First-principles data

Q: What does rev-vdW-DF2 give for MoSeTe (P-6m2, No. 187) (biaxial ε_∥ = +1.2%, (0001) plane)?
A: The lowest optical phonon at the zone centre (negative if imaginary) is 25.47 cm⁻¹.

Task: estimate the PBE+D3(BJ) result for 2H-tin(IV) sulfide (P-3m1, No. 164) (biaxial ε_∥ = -0.8%, (0001) plane).
Answer: mean electron mass 0.39 m_e